Calculated properties

r2SCAN+rVV10 run on monolayer GaSe-type AlS on a polar monolayer of CuInP2S6, √3×√3 on 1×1 cells, rotated by 30°, the polar layer strained to fit, the polar layer's dipole away from GaSe-type AlS, which lies on its side without the Cu (remark: not checked against measurements) finished: valence band edge of GaSe-type AlS relative to the vacuum below the polar layer = -5.886 eV, conduction band offset (GaSe-type AlS's edge minus the polar layer's) = 0.569 eV, conduction band edge of GaSe-type AlS relative to the vacuum below the polar layer = -3.546 eV